According to PBE, MoAg6 [Fm-3m] (-1.5% uniaxial strain along [111], other dimensions held) has a magnetic moment of 0.58 μB per atom.
According to r2SCAN+rVV10, maricite-type NaMnPO4 (remark: not the ground state) has a magnetic moment of 0.71 μB per atom.